DFT results

| Crystal | Space group | Case | Functional | Remark | Result |
|---|---|---|---|---|---|
| wurtzite aluminum nitride | - | Be(Al)–Va(N), net magnetization 0 μB (q = 0), 1 μB (q = -1) | r2SCAN | - | mass-weighted displacement ΔQ between the charge states (0/-1) 1.52 amu^½ Å; largest displacement of an atom between the charge states (0/-1) 0.15 Å |
| diamond cubic silicon | Fd-3m | Sb(Si)–Sb(Si), net magnetization 0 μB (q = +2), 1 μB (q = +1) | HISS | the pair isn't bound at some charges; depends on the cell's size | mass-weighted displacement ΔQ between the charge states (+2/+1) 0.40 amu^½ Å; largest displacement of an atom between the charge states (+2/+1) 0.02 Å |
| zinc-blende CdTe | F-43m | interstitial Te, net spin 0 μB at charge +2 and 1 μB at charge +1 | HSE06 | the same atoms are lower as another defect | mass-weighted displacement ΔQ between the charge states (+2/+1) 18.01 amu^½ Å; largest displacement of an atom between the charge states (+2/+1) 1.00 Å |
| an O vacancy near the interface of SiO2 on Si0.75Ge0.25(110) strained to Si | - | 2.6 Å into the amorphous SiO2 from interface 2, at a site bonded to 2 Si | HSE06 | one site in one model; one charge is only metastable; its rebonding leaves an atom further out short of a bond; this method missed its lab check; includes rebonding | mass-weighted displacement ΔQ between the charge states (+2/0) 16.4 amu^½ Å |
| an O vacancy near the interface of SiO2 on the polar faces of Al0.25Ga0.75N | - | 4.1 Å into the amorphous SiO2 from interface 2, the N face, (000-1), of Al0.25Ga0.75N against SiO2, at a site bonded to 2 Si | HSE06 | one site in one model; this method missed its lab check; includes rebonding | mass-weighted displacement ΔQ between the charge states (+2/0) 8.3 amu^½ Å |
| 4H-silicon carbide | - | C(Si)–F(C), hk configuration, Si(h) and C(k) sites, total magnetic moment 1 μ_B for q = 0 and 0 μ_B for q = -1 | r2SCAN | - | mass-weighted displacement ΔQ between the charge states (0/-1) 1.12 amu^½ Å; largest displacement of an atom between the charge states (0/-1) 0.22 Å |
| sinoite (disilicon dinitride oxide) | - | O(N), overall spin moment 0 μB when the defect charge is -1, 1 μB when it is -2, metastable arrangement when it is -2 | r2SCAN | one charge is never the lowest (negative U); one charge would lose its carrier to a band | mass-weighted displacement ΔQ between the charge states (-1/-2) 3.75 amu^½ Å; largest displacement of an atom between the charge states (-1/-2) 0.43 Å |
| hafnon (hafnium silicate) | - | N(O), overall spin moment 1 μB when the defect charge is +2, 0 μB when it is +1, metastable arrangement when it is +1 | HSE06 | one charge is never the lowest (negative U); the same atoms are lower as another defect | mass-weighted displacement ΔQ between the charge states (+2/+1) 2.26 amu^½ Å; largest displacement of an atom between the charge states (+2/+1) 0.12 Å |
| O interstitial near the Al2O3/GaN(0001) interface | - | at 3.8 Å from interface 1 into amorphous Al2O3 (GaN (0001), Ga face, against Al2O3), q = 0: bonded to 2 Al + 1 O, q = -2: bonded to 3 Al | HSE06 | one site in one model; this method missed its lab check; includes rebonding | mass-weighted displacement ΔQ between the charge states (0/-2) 9.8 amu^½ Å |
| V_Ga near the interface of SiO2 with the (1-100) face of GaN | - | at a depth of 0.6 Å in the GaN from interface 2, with 3 N + 1 O as nearest neighbors | HSE06 | one site in one model; includes a wider rearrangement of the stack; the carrier is trapped on other atoms nearby; not converged with the cell's size; this method missed its lab check; includes rebonding | mass-weighted displacement ΔQ between the charge states (+3/+1) 17.4 amu^½ Å |
| alpha-alumina | - | Ni(i), net magnetization 1 μB (q = +1), 0 μB (q = 0) | HSE06 | - | mass-weighted displacement ΔQ between the charge states (+1/0) 6.51 amu^½ Å; largest displacement of an atom between the charge states (+1/0) 0.78 Å |
| IGZO | P2/m | Li(Zn)–N(O), with an ordered cation distribution, O site with local environment 2 Ga + 2 Zn, mean neighbour distance 2.03 Å, net spin moment 0 μB when the charge is 0 and 1 μB when it is -1, in a metastable geometry when it is 0 | r2SCAN | one charge is never the lowest (negative U); a lower electronic state was found; one charge would lose its carrier to a band | mass-weighted displacement ΔQ between the charge states (0/-1) 1.41 amu^½ Å; largest displacement of an atom between the charge states (0/-1) 0.08 Å |